Calculated properties

When Ta3B4 in Immm is calculated with PBEsol (remark: not checked against measurements), the ballistic conductance per area (across the (001) plane) is 0.628 ×10¹⁵ S/m², the ballistic conductance per area (across the (100) plane) is 0.820 ×10¹⁵ S/m², the ballistic conductance per area (across the (010) plane) is 0.734 ×10¹⁵ S/m², the ballistic conductance per area (across the (110) plane) is 0.736 ×10¹⁵ S/m², the ballistic conductance per area (across the (101) plane) is 0.813 ×10¹⁵ S/m² and the ballistic conductance per area (across the (011) plane) is 0.730 ×10¹⁵ S/m².
We ran TASK on orthorhombic Nb3B4 in Immm, no. 71 (remark: not checked against measurements) and found that its ballistic conductance per area (across the (001) plane) is 0.617 ×10¹⁵ S/m², its ballistic conductance per area (across the (100) plane) is 0.808 ×10¹⁵ S/m², its ballistic conductance per area (across the (010) plane) is 0.716 ×10¹⁵ S/m², its ballistic conductance per area (across the (110) plane) is 0.726 ×10¹⁵ S/m², its ballistic conductance per area (across the (101) plane) is 0.800 ×10¹⁵ S/m² and its ballistic conductance per area (across the (011) plane) is 0.711 ×10¹⁵ S/m².
When TaIr in Pmma is calculated with r2SCAN (remark: not checked against measurements; the lattice has imaginary phonons at 295 K in one or more functionals), the ballistic conductance per area (across the (111) plane) is 0.956 ×10¹⁵ S/m² and the ballistic conductance per area (mean over all planes) is 0.844 ×10¹⁵ S/m².
We ran RPBE on MoPt2-type WPt2 (remark: not checked against measurements) and found that its ballistic conductance per area (across the (111) plane) is 1.00 ×10¹⁵ S/m² and its ballistic conductance per area (mean over all planes) is 0.823 ×10¹⁵ S/m².
We ran LAK on orthorhombic YCoGe2 in Cmcm, no. 63 (remark: not checked against measurements) and found that its ballistic conductance per area (across the (001) plane) is 0.698 ×10¹⁵ S/m², its ballistic conductance per area (across the (100) plane) is 0.596 ×10¹⁵ S/m², its ballistic conductance per area (across the (010) plane) is 0.296 ×10¹⁵ S/m², its ballistic conductance per area (across the (110) plane) is 0.585 ×10¹⁵ S/m², its ballistic conductance per area (across the (101) plane) is 0.652 ×10¹⁵ S/m² and its ballistic conductance per area (across the (011) plane) is 0.683 ×10¹⁵ S/m².
When orthorhombic HfAu3 in Pmmn, no. 59 (a < b setting) is calculated with r2SCAN (remark: not checked against measurements), the ballistic conductance per area (across the (111) plane) is 0.514 ×10¹⁵ S/m² and the ballistic conductance per area (mean over all planes) is 0.532 ×10¹⁵ S/m².
We ran r2SCAN on orthorhombic CaAg2 in Imma, no. 74 (remark: not checked against measurements) and found that its ballistic conductance per area (across the (001) plane) is 0.478 ×10¹⁵ S/m², its ballistic conductance per area (across the (100) plane) is 0.547 ×10¹⁵ S/m², its ballistic conductance per area (across the (010) plane) is 0.415 ×10¹⁵ S/m², its ballistic conductance per area (across the (110) plane) is 0.542 ×10¹⁵ S/m², its ballistic conductance per area (across the (101) plane) is 0.541 ×10¹⁵ S/m² and its ballistic conductance per area (across the (011) plane) is 0.444 ×10¹⁵ S/m².
When orthorhombic Lu2Ni2In in Cmmm, no. 65 (a < b setting) is calculated with TASK (remark: not checked against measurements), the ballistic conductance per area (across the (001) plane) is 0.550 ×10¹⁵ S/m², the ballistic conductance per area (across the (100) plane) is 0.642 ×10¹⁵ S/m², the ballistic conductance per area (across the (010) plane) is 0.309 ×10¹⁵ S/m², the ballistic conductance per area (across the (110) plane) is 0.633 ×10¹⁵ S/m², the ballistic conductance per area (across the (101) plane) is 0.691 ×10¹⁵ S/m² and the ballistic conductance per area (across the (011) plane) is 0.554 ×10¹⁵ S/m².